Simulation summary

r2SCAN run on HZO (HfZrO4) (Pc, monoclinic), Al_Zr–Al_Zr, polar orthorhombic, layer-by-layer Hf/Zr ordering on (001), defect charge -2 (remark: such values missed their lab check) finished: initial-state chemical shift of the oxygen 1s binding energy, referenced to the perfect lattice, for the atom with the higher value of 2 distinct kinds lying 2.8 Å from the centre of the defect = -0.32 eV, initial-state shift in O 1s core-electron binding energy (ΔCEBE) from its perfect-crystal value, for a single atom 2.9 Å from the defect center = -0.57 eV, initial-state shift in O 1s core-electron binding energy (ΔCEBE) from its perfect-crystal value, for a single atom 3.2 Å from the defect center = -0.39 eV, initial-state shift in O 1s core-electron binding energy (ΔCEBE) from its perfect-crystal value, for a single atom 3.5 Å from the defect center = -0.24 eV, O 1s binding energy shift from the defect-free crystal in the initial-state approximation, for one atom 3.7 Å from the defect centre (lower value of 2 site types at this distance) = -0.50 eV, initial-state chemical shift of the oxygen 1s binding energy, referenced to the perfect lattice, for the atom with the higher value of 2 distinct kinds lying 3.7 Å from the centre of the defect = -0.44 eV
r2SCAN run on alpha-quartz SiO2 (P3221), C on Si's site next to interstitial H, charge -1 (remark: such values missed their lab check) finished: initial-state shift in O 1s core-electron binding energy (ΔCEBE) from its perfect-crystal value, for a single atom 4.1 Å from the defect center = -1.38 eV, initial-state shift in Si 2p core-electron binding energy (ΔCEBE) from its perfect-crystal value, for a single atom 4.3 Å from the defect center = -0.87 eV, O 1s binding energy shift from the defect-free crystal in the initial-state approximation, for one atom 4.5 Å from the defect centre (lower value of 2 site types at this distance) = -1.41 eV, initial-state chemical shift of the oxygen 1s binding energy, referenced to the perfect lattice, for the atom with the higher value of 2 distinct kinds lying 4.5 Å from the centre of the defect = -0.95 eV, initial-state shift in Si 2p core-electron binding energy (ΔCEBE) from its perfect-crystal value, for a single atom 5.9 Å from the defect center = -0.88 eV
r2SCAN run on monoclinic hafnia, Hg_Hf center, charge state -2 (remark: such values missed their lab check) finished: O 1s binding energy shift from the defect-free crystal in the initial-state approximation, for one atom 2.2 Å from the defect centre (lower value of 2 site types at this distance) = -0.76 eV, initial-state chemical shift of the oxygen 1s binding energy, referenced to the perfect lattice, for the atom with the higher value of 2 distinct kinds lying 2.2 Å from the centre of the defect = -0.66 eV, initial-state shift in O 1s core-electron binding energy (ΔCEBE) from its perfect-crystal value, for a single atom 2.3 Å from the defect center = -0.56 eV, O 1s binding energy shift from the defect-free crystal in the initial-state approximation, for one atom 2.4 Å from the defect centre (lower value of 2 site types at this distance) = -0.81 eV, initial-state chemical shift of the oxygen 1s binding energy, referenced to the perfect lattice, for the atom with the higher value of 2 distinct kinds lying 2.4 Å from the centre of the defect = -0.61 eV, O 1s binding energy shift from the defect-free crystal in the initial-state approximation, for one atom 2.5 Å from the defect centre (lower value of 2 site types at this distance) = -0.84 eV
r2SCAN run on monoclinic zirconium dioxide, Se_O center, net charge 0, at the O lattice position having 3 Zr atoms 2.05 to 2.16 Å away (remark: such values missed their lab check) finished: initial-state shift in O 1s core-electron binding energy (ΔCEBE) from its perfect-crystal value, for a single atom 2.7 Å from the defect center = -0.19 eV, O 1s binding energy shift from the defect-free crystal in the initial-state approximation, for one atom 2.8 Å from the defect centre (lower value of 2 site types at this distance) = -0.19 eV, initial-state chemical shift of the oxygen 1s binding energy, referenced to the perfect lattice, for the atom with the higher value of 2 distinct kinds lying 2.8 Å from the centre of the defect = -0.04 eV, initial-state O 1s core-level binding energy shift relative to the pristine crystal, averaged over 2 atoms at 2.9 Å from the defect center (lower value of 2 inequivalent site types at that distance) = -0.09 eV, initial-state chemical shift of the oxygen 1s binding energy, referenced to the perfect lattice, for the atom with the higher value of 2 distinct kinds lying 2.9 Å from the centre of the defect = 0.04 eV, O 1s binding energy shift from the defect-free crystal in the initial-state approximation, for one atom 3.0 Å from the defect centre (lower value of 2 site types at this distance) = -0.14 eV